Computed values

| Formula | Space group | System | lab value | Theory | Remark | Result |
|---|---|---|---|---|---|---|
| vacancy-ordered double perovskite potassium hexachlorohafnate | - | - | - | evGW0 from r2SCAN | - | minimum direct band gap (evGW0) 7.43 eV |
| tetragonal AcGaGe | I4_1md | - | - | DFT-r2SCAN | - | volume 26 Å3/atom |
| Pb2CdTeO6 | R-3 | - | - | DFT-HSE06 | - | calculated band gap 3.4 eV |
| dimethoxydimethylgermane at 430 °C | - | - | - | B3LYP-D3(BJ) | - | transition-state energy on oxide 0.32 eV; reaction energy E_rxn on the oxide substrate -0.27 eV |
| orthorhombic CaLa2Ir2 | Cmmm | - | - | r2SCAN+rVV10 | - | calculated band gap 0.0 eV |
| B1 calcium selenide | - | - | density = 3.8 g/cm³ (cubic, 298 K), cohesive energy = 776 kJ/mol (heats of formation) | DFT-r2SCAN | - | mass density 3.78 g/cm³; energy above the convex hull of competing phases -388 meV/atom; cohesive energy per atom 4.63 eV per atom |
| Ge: the Ge(001) surface with 3 P and 3 H added, structure ea8946 | - | - | - | Our DFT code (PBEsol) | - | E_rel (start = 0) 0.05 eV |
| rhombohedral CaPtAl4Si2(0001) | R-3m | - | - | DFT-r2SCAN | - | surface formation energy 1.1 J/m2 |
| orthorhombic Sr5NiPd3Cu | Cmc2_1 | - | - | DFT-r2SCAN | - | mass density 5.39 g/cm³; energy above the convex hull of competing phases 49 meV/atom; cohesive energy per atom 3.35 eV per atom; D(EF) 0.39 per eV per atom |
| tetragonal HfPSe | P4/nmm | - | - | DFT-r2SCAN | - | volume 20 Å3/atom |
| orthorhombic MgBe2O3 | Cmc2_1 | - | - | DFT-HSE06 | - | calculated band gap 7.2 eV |
| tetragonal Sr3In2O5Br2 | I4/mmm | - | - | r2SCAN+rVV10 | - | mass density 5.58 g/cm³; energy above the convex hull of competing phases 49 meV/atom; cohesive energy per atom 4.79 eV per atom |
| cubic NpAl2 | Fd-3m | - | - | DFT-r2SCAN | - | E_form -0.4 eV per atom |
| tetragonal GaAlSb2 | I-42d | - | - | r2SCAN+rVV10 | - | mass density 4.90 g/cm³; energy above the convex hull of competing phases 4 meV/atom; cohesive energy per atom 3.31 eV per atom |
| trigonal tripotassium sodium diselenate | - | - | - | DFT-r2SCAN | - | E_form -1.5 eV per atom |
| K3LuSi2O7 | P63/mmc | - | - | an optimally tuned hybrid with spin-orbit coupling | - | calculated band gap 7.0 eV |
| tetragonal Cs2CdSiO4 | I-4 | - | - | DFT-r2SCAN | - | hole self-trapping energy 0.73 eV; energy of the self-trapped hole level above the valence band maximum 1.90 eV |
| anosovite-type tantalum(V) nitride | - | compare: mixture | - | PBEsol against the same mixture | - | PBEsol energy relative to the mixture of competing phases -3 meV/atom |
| tetragonal ThSnS4 | I4_1/a | Ga on the Sn site | - | r2SCAN+rVV10, against HSE06's band edges | - | donor ionization energy ΔED from the conduction band edge 1.08 eV; EA − EV 0.63 eV; depth of the defect's deepest level from the nearer band edge 0.63 eV |
| sulvanite copper niobium selenide | P-43m | - | - | DFT-r2SCAN | - | clamped-ion permittivity ε∞ computed with the r2SCAN functional 6.95 |
| cubic LaPd3H | Pm-3m | - | - | r2SCAN+rVV10 | - | volume 15 Å3/atom |
| NaLuSe2 | R-3m | - | - | r2SCAN+rVV10 | - | total magnetic moment per atom 0.0 Bohr magnetons per atom |
| hexagonal LaPtTl | P-62m | - | - | DFT-r2SCAN | - | total magnetic moment per atom 0.0 Bohr magnetons per atom |
| NaLi3H4 | Cmmm | - | - | DFT-r2SCAN | - | volume 10 Å3/atom |
| Tl2Cu3AlSe4 | P42/mcm | (001) surface | - | HSE06, with the vacuum from r2SCAN+rVV10 | - | E_vac − E_VBM (HSE06) 3.90 eV; HSE06 electron affinity of the most stable surface 2.55 eV |
| MgWO3 | P-1 | - | - | DFT-r2SCAN | - | bulk modulus B 185 GPa |
| rhombohedral ScHf10N12 | R3m | compare: mixture | - | BEEF-vdW | - | BEEF-vdW formation energy -1.578 eV per atom; BEEF-vdW ensemble standard deviation of the formation energy 0.228 eV per atom; spread of ΔE = E − E(competing-phase mixture) 15 meV/atom; ensemble fraction with E < E(competing-phase mixture) 0.0 % |
| hexagonal Hf3IrGa5 | P-62m | - | - | DFT-r2SCAN | - | volume 17 Å3/atom |
| sodium-doped SnSe with a dopant concentration of 10^20.25 cm⁻³, grown at 495 °C and anion share 0.7 | - | - | - | VASP (PBEsol with hybrid band edges) | in holes, at the solubility limit | log₁₀ of the upper limit on doping in cm⁻³ 19.90 |
| orthorhombic BaSn(010) | Cmcm | - | - | DFT-PBE | - | vacuum work function 1.9 eV |
| tetragonal LaRuGe | P4/nmm | - | - | r2SCAN+rVV10 | - | E_form -0.7 eV per atom |
| Si: silicon with 1 B added and 3 Si removed, structure e1d10b | - | - | - | Our DFT code (PBEsol) | - | E_rel (start = 0) -1.57 eV |